{"compound": "TiSiC2", "space_group": "P6_3mc", "method": "GW (G0W0 from PBE)", "computed band gap [eV]": 1.65}